Computed values

## trigonal Pt3S2Se4 in P3m1, trigonal
r²SCAN+rVV10 results
remark: doubtful: the gap is so narrow that the bands may be crossed or inverted
computed band gap: 0.08 eV

## tetragonal HfNbMo2 in P4/mmm, tetragonal
HISS+SOC results
computed band gap: 0.00 eV